Simulation summary

Sc2RuAu (Fm-3m); r2SCAN; net magnetic moment μ 0.00 μB per atom
Fe3(H2PO4)(PO4)(OH)5·H2O (Cm); r²SCAN+rVV10; net magnetic moment μ 0.00 μB per atom
LuHfTaO<sub>6</sub> (P2/c, #13); r2SCAN; net magnetic moment μ 0.00 μB per atom
MnVF7 (C2/m); r²SCAN+U (remark: the magnetic order is undecided); net magnetic moment μ 0.33 μB per atom
Ag<sub>5</sub>V<sub>2</sub>Se<sub>8</sub> (P-42m, #111); PBEsol; net magnetic moment μ 0.00 μB per atom
Sr<sub>2</sub>Mn<sub>2</sub>O<sub>5</sub> (Amm2, #38); r²SCAN+U; net magnetic moment μ 0.00 μB per atom
CsAg<sub>2</sub>P<sub>4</sub> (I4/mmm, #139); r2SCAN; net magnetic moment μ 0.00 μB per atom
Fe<sub>3</sub>CrO<sub>6</sub> (Cm, #8); r²SCAN+U; net magnetic moment μ 0.20 μB per atom
CoTcO<sub>3</sub> (P1, #1); r2SCAN; net magnetic moment μ 0.00 μB per atom
AgNbO<sub>3</sub> (I4cm, #108); r2SCAN; net magnetic moment μ 0.00 μB per atom
SrNiPt<sub>4</sub>Sb<sub>3</sub> (Cmcm, #63); r2SCAN; net magnetic moment μ 0.00 μB per atom
AuBe (Pm-3m); PBE; net magnetic moment μ 0.00 μB per atom